DFT results

[DFT-HSE06] Sn4Cd2S3Te3 (Pm): computed smallest direct gap = 0.294 eV